According to r2SCAN, the neutral V(Cd) defect (6-fold site) in CdO4SiZn (Cm, No. 8) (relative to the pure elements, supercell of 28 atoms) (remark: doubtful: a reported test of magnetic order or of stability may not show what is said of it) has a ΔE_f of 4.0 eV.

At the HSE06 level, the neutral Al(Ga) defect in AlBaGa2Zn (I-4m2, No. 119) (relative to the pure elements, supercell of 25 atoms) (remark: doubtful: it includes the strain energy of another functional's geometry) shows a ΔE_f of 0.4 eV.